[ωB97M-V/SMD//B3LYP-D4] the first intermediate in the aqueous cleavage of the Si-N bond of SiF3-NHSiH3 (a cluster model of silicon nitride) by HF2⁻ with NH4⁺, 3 further explicit waters, etchant at 1 mol/L, its parts already together, associative path; at this point: adduct: Wiberg bond index of the Si–N bond to the leaving group = 0.75, IAO net charge q(Si) of the central atom = 2.00 e, q_IAO(leaving N) = -1.19 e
[PBEsol + Boltzmann transport with a constant relaxation time] Nb5Se4 (I4/m, tetragonal), r2SCAN-optimized geometry (remark: the same calculation in r2SCAN missed its lab check on Hall coefficients for a constant mean free path): initial slope dρ_H/dB of the ordinary Hall resistivity for B ∥ a at 295 K (negative if electron-like) = -2.90 ×10⁻¹⁰ m³/C, low-field ordinary Hall coeff. (295 K, B ∥ c, n-type negative) = -7.10 ×10⁻¹⁰ m³/C, direction-averaged initial slope dρ_H/dB of the ordinary Hall resistivity at 295 K (negative if electron-like) = -4.30 ×10⁻¹⁰ m³/C
[HSE06] β-Si3N4, O–Al complex (O_i–Al_Si), ground-state structure at each charge state q (remark: not checked against measurements): relaxation volume for q = +1, EF at the VBM = 7.5 Å3, relaxation volume (charge state +1, electron reservoir at the CBM) = 9.7 Å3
[ωB97M-V//ωB97X-D3(BJ)] gaseous SiHBr3, name: tribromosilane: Br 4p weight in the excess-electron MO of the relaxed anion = 43 %, Si 3p weight in the excess-electron MO of the relaxed anion = 27 %, Si 3s weight in the excess-electron MO of the relaxed anion = 24 %, RMS orbital radius of the additional electron in the relaxed negative ion = 2.3 Å
[HSE06] rutile SnO2, vacancy–N complex (V_O–N_O), ground-state structure at each charge state q (remark: not checked against measurements): (2+/+) charge transition level above the VBM = 1.39 eV, pressure coefficient of the (+2/+1) charge transition level with respect to the valence band edge = -5 meV/GPa, pressure coefficient of the depth of the (+2/+1) charge transition level below the conduction band edge = 60 meV/GPa
[HSE06 ΔSCF] Al2O3/In-terminated InAs(001), Al atom (bonded to 5 O at 1.79 to 1.89 Å; 2.9 Å into the amorphous Al2O3 from the interface) in a stack (remark: atoms' shifts narrowly missed their lab check; one small model of the interface; the frozen core made Al's shifts 12% off in test molecules): Al 2p binding energy shift relative to the average inside the amorphous Al2O3 = -0.43 eV
[B3LYP-D4/C-PCM] second transition state in the aqueous oxidation of the Si-Si bond of SiH(SiH3)2-SiH3 (a cluster model of silicon) by H2O2 with NH3, 3 further explicit waters, etchant at 1 mol/L, its parts already together, multistep oxidation; at this point: Si-O forms, Si-Si breaks, O-O breaks and H transfer: Si–Si(leaving group) distance = 2.494 Å, absolute value of the imaginary frequency = 530 cm-1, r(Si–O, forming) = 2.533 Å, angle between the incoming and leaving groups at the reaction center = 41 °
[harmonic transition-state theory on r2SCAN+rVV10//rev-vdW-DF2] fragmentation of surface-bound CH2CCC into surface-bound CH2C and C2 on NiSi(111) with Ni/Si termination and a pre-existing Si adlayer of 13.0 atoms nm⁻², 1.16 nm² of surface per periodic cell (remark: the same calculation in rev-vdW-DF2 missed its lab check on clean surfaces' barriers; the surface itself rearranges): log₁₀ of the forward rate constant kf (s⁻¹) at 200 °C = -1.4, log₁₀ of the forward rate constant kf (s⁻¹) at 300 °C = 1.3, log₁₀ of the forward rate constant kf (s⁻¹) at 400 °C = 3.3, common logarithm of the rate constant of the back reaction in s⁻¹ per site, at 300 °C and unit coverages = 3.1
[PBEsol + Boltzmann transport with a constant relaxation time] AlB2-type CaGa2, r2SCAN-optimized geometry (remark: the same calculation in r2SCAN missed its lab check on Hall coefficients for a constant mean free path; the lattice has imaginary phonons at 295 K in one or more functionals; a component's sign depends on the scattering that is assumed): initial slope dρ_H/dB of the ordinary Hall resistivity for B ∥ a at 295 K (negative if electron-like) = -1.33 ×10⁻¹⁰ m³/C, low-field ordinary Hall coeff. (295 K, B ∥ c, n-type negative) = 13.8 ×10⁻¹⁰ m³/C, direction-averaged initial slope dρ_H/dB of the ordinary Hall resistivity at 295 K (negative if electron-like) = 3.72 ×10⁻¹⁰ m³/C
[PBE0-D3(BJ)//ωB97X-D3(BJ)] gaseous Si(NCO)⁻, triplet, anion of: (isocyanato)silicon (remark: the singlet is spin-contaminated, so the true gap is probably about twice this): E(singlet) − E(triplet) = 0.20 eV
[r2SCAN+rVV10 + harmonic transition-state theory on rescaled rev-vdW-DF2 geometries and vibrations] O out-diffusion at the Ir(111) surface, least tightly bound of 6 adsorbed O per cell (10.3 per nm²), returning to its most stable surface site from its most stable site up to 2.15 Å below, with the others kept on the surface (remark: not checked against measurements; the saddle leads to a state with a displaced host atom): log10 of the rate coefficient in 1/s at 200 °C = 8.1, log10 of the rate coefficient in 1/s at 300 °C = 9.0, log10 of the rate coefficient in 1/s at 400 °C = 9.6
[r2SCAN+rVV10] clean Pt(111) surface after uptake of 11.2 H atoms/nm², simulation cell with a 0.80 nm² cross-section parallel to the surface (remark: r2SCAN+rVV10's magnetism here may be an artefact): back bonds broken per computational cell = 0.0
[rev-vdW-DF2 on r2SCAN+rVV10 geometries] amorphous SiO2 of low density, one NH3 molecule (remark: not checked against measurements; the glass is a bond-switching model; in some cells the top is approximate, as no saddle converged, or what the saddle joins is unconfirmed, or a lower path may be missing, or one of the path's saddles is unconfirmed, so the barrier may be too low): 5-cell median of the bottleneck energy on the easiest permeation path through the glass, relative to the permeant in vacuum = -0.09 eV, energy barrier for diffusion along the easiest path through the glass (highest point minus lowest-energy site, median of 5 supercells) = 0.64 eV
[r2SCAN+rVV10//rev-vdW-DF2] reaction Ru(acac)3(g) + 9 (CH3)2NNH2(g) → Ru(s) + 9 CH3NCH2(g) + 9 HCN(g) + 6 CO(g) + 39/2 H2(g), acac: acetylacetonate (remark: this method missed its lab check, putting depositions too far uphill): ZPE-uncorrected reaction energy (electronic energies only) = 29.43 eV, reaction free energy ΔG(T = 200 °C, pi = 1 bar for each gas) = 0.50 eV, reaction free energy ΔG(T = 300 °C, pi = 1 bar for each gas) = -4.33 eV, reaction free energy ΔG(T = 400 °C, pi = 1 bar for each gas) = -9.20 eV
[PBEsol + Landauer transport] Zn substituting for Al at the Σ3 (112)[1-10] symmetric tilt grain boundary in CsCl-type NiAl, 2.49 solute atoms per nm² (remark: the same calculation in r2SCAN missed its lab check on pure metals' clean boundaries; may not be converged): increase in resistance-area product over the clean boundary = 0.014 fΩ m², specific resistance = 0.295 fΩ m², R̄ = 23.6 %, area-normalized Landauer conductance = 0.8022 ×10¹⁵ S/m²
[rev-vdW-DF2] reaction Ti(N(CH3)2)2Cl2* → Ti(CH3NCH2)(N(CH3)2)Cl2* + H* on Al-terminated Al3Ti(110): C-H bond length in the transition state (breaking bond) = 1.63 Å, rigid-slab imaginary frequency at the first-order saddle point, given as a positive number = 1303 cm-1, net adsorbate charge at the transition state from Bader analysis = -2.45 e, ΔE_ZPE‡ for the forward reaction = -0.21 eV
[detailed balance with unit sticking on optB88-vdW//rev-vdW-DF2] H2/ScSi(010) (Sc/Si-terminated, axis convention c < a < b) (remark: the same calculation in rev-vdW-DF2 missed its lab check on binding energies): log10 of the thermal desorption rate constant k_des in s⁻¹ at 200 °C = 11.8, log10 of the thermal desorption rate constant k_des in s⁻¹ at 300 °C = 12.1, log10 of the thermal desorption rate constant k_des in s⁻¹ at 400 °C = 12.2
[ωB97X-D3(BJ)] gaseous SiBr(NMe2)3, name: bromotris(dimethylamino)silane: zero-point energy correction = 6.860 eV
[rev-vdW-DF2//r2SCAN+rVV10] β phase of the clean GaAs(001)-c(4×4) surface, reaction SiH4(g) → SiH3* + H* (dissociative adsorption) at the two atoms of one dimer (bare As and bare As), at the center dimer of a dimer block, 1.28 nm² supercell (remark: r2SCAN+rVV10 missed its lab check on barriers; other bonds change too): reverse barrier = 0.67 eV
[PBEsol] wurtzite GaN containing 33.3 at.% dysprosium relative to total cations, zero external stress, random alloy modelled by one Ga32Dy16N48 SQS (remark: not checked against measurements): thickness-extensional coupling factor squared, k_t² = 9.7 %
[r2SCAN+rVV10] H-capped silicon (100)-(2×1) surface, one H on each atom of the dimers, full inhibitor layer of aniline (bound by aniline → C6H6N* + H*, opening a bond of the surface), 1.18 nm² supercell, coverage of 3.4 molecules/nm² (remark: this layer may not form): largest pinhole diameter after desorption of the least strongly bound molecule = 3.3 Å, covered area fraction (van der Waals spheres) = 0.95, largest pinhole diameter = 1.0 Å, average adsorbate height above the surface (to the top atom of each molecule) = 5.3 Å
[optB88-vdW//r2SCAN+rVV10] clean (100) surface of TiN, reaction Ru(EtCp)2 → C14H17Ru* + H* (by C-H scission, on the surface's metal atoms; Ru(EtCp)2 = bis(ethylcyclopentadienyl)ruthenium), cell footprint 1.16 nm² (remark: r2SCAN+rVV10 missed its lab check on barriers; crowded by its periodic images): transition-state energy relative to the separated reactants = 0.21 eV
[ωB97M-V//ωB97X-D3(BJ)] the gas-phase dissociation CFBr2⁻ → CFBr⁻ + Br (remark: not checked against measurements): dissociation energy at 0 K = 2.88 eV
[r2SCAN] antipolar orthorhombic (Pbca) ZrO2 doped with 6.25 cat.% Ge, polar-phase (111) in-plane lattice, ε∥ = -1%, this phase in its lowest-energy epitaxial orientation, single quasirandom Zr30Ge2O64 supercell (remark: not checked against measurements): energy relative to the polar orthorhombic Pca2_1 film = 14.4 meV per formula unit
[r2SCAN] tetragonal-phase Hf0.5Zr0.5O2 with space group P42/nmc, polar-phase (001) in-plane lattice, ε∥ = -1%, this phase in its lowest-energy epitaxial orientation, single quasirandom Hf16Zr16O64 supercell (remark: the same calculation in r2SCAN+rVV10 missed its lab check): mean static relative permittivity at constant strain = 60.5, static ε^S33 in the film frame, with the fourfold axis in the film plane = 88.5, ε_min^S (static, smallest principal value) = 17.4, intermediate principal component of the static permittivity tensor (clamped) = 75.6, largest principal static εr at constant strain = 88.6
[r2SCAN + dilute-defect thermodynamics] LuSi (Cmcm), Lu on Si's site paired with interstitial Si, lowest such form found (remark: not checked against measurements): effective formation energy at 300 °C in the stoichiometric crystal = 6.66 eV, Arrhenius formation energy at 300 °C in Lu-rich material (0.2 at.% excess Lu) = 4.56 eV, Arrhenius formation energy at 300 °C in Si-rich material (0.2 at.% excess Si) = 8.11 eV
[HSE06] 4H-SiC (P63mc, hexagonal), P substituting for Si (P_Si), ground-state structure at each charge state q (remark: not checked against measurements): shift of the defect formation energy on -1.5% hydrostatic volume change, q = +1, Fermi level pinned at the valence band maximum = -58 meV, shift of the defect formation energy on +1.5% hydrostatic volume change, q = +1, Fermi level pinned at the valence band maximum = 57 meV, change in defect formation energy at -2% biaxial strain in the (001) plane for charge state +1, with the Fermi level at the VBM = -59 meV, change in defect formation energy at +2% biaxial strain in the (001) plane for charge state +1, with the Fermi level at the VBM = 222 meV, formation energy relative to the unstrained crystal at -1% strain under [100] uniaxial stress, charge +1, Fermi energy at the valence band edge = 41 meV, formation energy relative to the unstrained crystal at +1% strain under [100] uniaxial stress, charge +1, Fermi energy at the valence band edge = 63 meV
[scalar-relativistic MP2] neutral K atom interacting with a neutral Se atom in vacuum, lowest state found, classical two-body scattering using the repulsive portion of V(R), COM collision energy (remark: not checked against measurements): cross section for momentum transfer at an energy of 100 eV = 4.02 Å², cross section for momentum transfer at an energy of 300 eV = 2.36 Å², cross section for momentum transfer at an energy of 1000 eV = 1.14 Å²
[DD-r2SCAN] θ-Al2O3, O vacancy (V_O), ground-state structure at each charge state q (remark: not checked against measurements): relaxation volume for q = -1, EF at the VBM = 0.9 Å3, relaxation volume (charge state -1, electron reservoir at the CBM) = -6.3 Å3
[transition-state theory on rev-vdW-DF2//r2SCAN+rVV10] bare copper(111), reaction [C5HF6O2]* + HfCp(NMe2)3 → NMe2* + [C5HF6O2]Hf(C5H5)(NMe2)2* (HfCp(NMe2)3 = (cyclopentadienyl)tris(dimethylamido)hafnium) at a full inhibitor layer of hexafluoroacetylacetone (enol) (bound by Hhfac → C5HO2F6* + ½ H2; 2.7 per nm²), less one molecule per cell,, in-plane cell area 1.48 nm², pressure of the gas 10 Pa (remark: not checked against measurements; with estimated vibrations): log10 of the first-order rate constant for reaction of the adsorbed species, in s⁻¹, at 250 °C = -2.6
[r2SCAN+rVV10//rev-vdW-DF2] Al(dmap)(CH3)2 adsorbed on Ni(111), dmap: 1-dimethylamino-2-propoxide (remark: the same calculation in rev-vdW-DF2 missed its lab check): binding energy to the surface (negative if bound) = -1.50 eV, reaction energy of formation from solid aluminum and the gases CH4, H2O, NH3 and H2 = 3.28 eV
[HSE06//r2SCAN+rVV10] aminated monoclinic HfO2(001), with 3.8 bridging NH2 and 3.8 bridging OH per nm², after adsorbing 1.9 HCl per nm², 1.05 nm² cell (remark: a rebuilt layer, which a real surface needn't reach; the starting surface has a lower form): change in vacuum level on surface modification, aligned to the potential in the slab interior = -0.62 eV